r2SCAN + defect scattering theory gives a copper atom occupying a silicon lattice site in ZrSi2 (space group Cmcm) (Si 4c site with nearest-neighbor Si at 2.39 Å) (remark: not checked against measurements; may not be converged with the cell's size) a residual resistivity in the dilute limit (averaged over directions) of 18.3 μΩ cm per at.%, a residual resistivity in the dilute limit (along a) of 14.5 μΩ cm per at.%, a residual resistivity in the dilute limit (along b) of 29.6 μΩ cm per at.% and a residual resistivity in the dilute limit (along c) of 10.7 μΩ cm per at.%.
harmonic transition-state theory on RPBE//rev-vdW-DF2 gives CH3CH2CH2CH2(ads) → CH3CH2CH2CH(ads) + H(ads) on IrAl(110) with mixed Al/Ir termination a log10 of the forward rate constant in s⁻¹ (200 °C) of 9.3, a log10 of the forward rate constant in s⁻¹ (300 °C) of 10.1, a log10 of the forward rate constant in s⁻¹ (400 °C) of 10.6 and a log10 of the backward rate constant in s⁻¹ (300 °C, per site at unit coverages) of 8.7.
PBEsol at r2SCAN's lattice predicts that the boron-carbon pair (B_Si–C_i) in 4H-SiC (4H polytype, charge 0, Cs symmetry, local vibrational mode: the 3rd highest of 5) has a harmonic wavenumber of 1083 cm-1.
B2GP-PLYP-D3(BJ)//ωB97X-D3(BJ) gives the gas-phase dissociative ionization e⁻ + Sn(GeH3)Cl3 → SnCl3 + GeH3⁺ + 2 e⁻ (remark: not checked against measurements) a thermochemical threshold energy at 0 K of 10.64 eV.
DFT-r2SCAN predicts that an O atom (bonded to 2 In and 1 Zn; to 3 In and 1 Zn without the defect; 2.92 Å from the defect) at interstitial H (charge -1; as a hydroxyl; nearest metals In at 2.6 Å, Zn at 2.7 Å, In at 2.7 Å, Ga at 3.0 Å and Ga at 3.1 Å) in InGaZnO4 in a low-density amorphous state at 4.75 g/cm³ (remark: not checked against measurements; a learned potential made the glass; metals trap two of the electrons, and in HSE06 such forms are almost never as stable as charge +1; without the cell's charged background, about 0.2 eV higher per unit of positive charge; with the core hole its sign may differ) has an initial-state O 1s binding-energy shift (relative to its element's mean in the defect-free film) of -0.96 eV and an initial-state O 1s binding-energy shift (relative to the same atom without the defect) of -1.01 eV.
PBEsol ΔSCF on r2SCAN+rVV10 geometries gives a surface Ti atom (bonded to 7 Si, and to Ga and C of the adsorbate; level with the adsorbate-free surface's top heavy atom) beside reacted GaMe3 (split into C2H6Ga (on Si and Ti) and CH3 (on Si and Ti)) on bare C54-TiSi2(001) (coverage 0.64 per nm²) (remark: its lab check passed, but had no case like this; the thin slab distorts; the surface is metastable, as it has a lower form; other products may be lower) a core-level Ti 2p3/2 binding-energy shift (relative to the substrate's own line) of 0.58 eV.
HSE06 on r2SCAN geometries predicts that a Ga atom (with a share of the trapped electrons; neighbours O at 1.86, 1.87 and 1.89 Å; nearest metal Ga at 2.40 Å; 2.95 Å from the defect) at interstitial H (charge -1; as a hydroxyl; nearest metals Zn at 2.6 Å, In at 2.6 Å, In at 2.7 Å, Ga at 3.0 Å and Ga at 3.1 Å) in amorphous In-Ga-Zn oxide (In:Ga:Zn = 1:3:2) (remark: such values missed their lab check; a learned potential made the glass; metals trap two of the electrons, and in HSE06 such forms are almost never as stable as charge +1) has a quadrupole coupling C_Q of ⁷¹Ga of -17.5 MHz and a field-gradient asymmetry η of 0.60.
HSE06 on r2SCAN+rVV10 geometries predicts that wurtzite GaN with Sc on 16.7% of the cation sites ((0001) film at -2% biaxial strain, one quasi-random Ga40Sc8N48 cell) (remark: this method missed its lab check) has a calculated band gap (counting any defect levels) of 3.7 eV.
RPBE ΔSCF on r2SCAN+rVV10 geometries gives a C atom (bonded to 2 H and 2 C; one of 2 alike) of intact adsorbed BuOH on W(110) (clean surface) (adsorption density 0.88 nm⁻²) (remark: its lab check passed, but had no case like this) a core-level C 1s binding energy (from the Fermi level, calibrated to one measured line) of 285.08 eV.
DFT-PBEsol predicts that a 6-atom Ru cluster on α-cristobalite SiO2(101) with 4.9 Si-CH3 per nm² (lowest form found, unreacted with the surface) (remark: the same calculation in r2SCAN+rVV10 missed its lab check) has an energy per atom relative to the bulk metal of 3.29 eV and a binding energy per atom against free atoms (positive if bound) of 4.48 eV.
harmonic transition-state theory on rev-vdW-DF2 gives the loss of one H atom from adsorbed CH3CCH to the Co(0001) surface, leaving CH3CC* and H* (remark: this method missed its lab check on barriers) a log10 of the forward rate constant in s⁻¹ (200 °C) of 5.2, a log10 of the forward rate constant in s⁻¹ (300 °C) of 6.7, a log10 of the forward rate constant in s⁻¹ (400 °C) of 7.8, a log10 of the backward rate constant in s⁻¹ (300 °C, per site at unit coverages) of 7.7 and a log10 of the reaction probability per collision from the gas (300 °C) of 0.0.
PBEsol ΔSCF on r2SCAN+rVV10 geometries gives a surface Ru atom (bonded to H and 9 Ru; 1.2 Å below the adsorbate-free surface's top heavy atom; one of 2 alike) beside reacted AsH3 (split into As (on Ru) and 3 × H (on Ru)) on (0001) face of ruthenium with 25% of its hcp hollows filled by oxygen in a 2×2 superstructure (adsorption density 0.99 nm⁻²) (remark: its lab check passed, but had no case like this; other products may be lower) a core-level Ru 3d5/2 binding energy (from the Fermi level, calibrated to one measured line) of 279.55 eV and a core-level Ru 3d5/2 binding-energy shift (relative to the substrate's own line) of -0.44 eV.
DFT-r2SCAN predicts that clean, flat fcc Cu(332) surface (primitive 2D unit cell of the surface) (remark: not checked against measurements) has a fraction of electrons reflected into another band of 0.00.
r2SCAN+rVV10 gives a rearranged form of amorphous Si3N4 with NH2 and NH, after adsorbing 3.4 HCl per nm² (1.16 nm² cell) (remark: a rebuilt layer, which a real surface needn't reach; one patch of a glass that a learned potential made) a shift of the vacuum level from the unmodified surface (against the potential deep in the slab) of 0.69 eV.
r2SCAN-D4/SMD//B3LYP-D4 gives Si-Ge bond oxidation in an aqueous medium with H2O2 as the oxidizing agent (SiGe represented by a SiH(GeH3)(SiH3)-GeH3 cluster) (reactants plus 3 explicit H2O, etchant conc. 1 M, multistep oxidative route) (remark: this method missed its lab check; the change with temperature is unreliable; ωB97M-V's barriers for Ge and SiGe are far above those from measured etch rates) a log10 of the Eyring rate per bond in s⁻¹ (80 °C, 1 mol/L of etchant) of -3.2.
ωB97X-D3(BJ) predicts that gaseous Si(NMe2)2(OiPr) (name: bis(dimethylamido)(isopropoxo)silicon) has a Si-N distance (center to ligand) of 1.723 Å, a Si-O distance of 1.660 Å, a N-Si-N angle of 108 degrees, a smallest N-Si-O angle of 103 degrees and a largest N-Si-O angle of 116 degrees.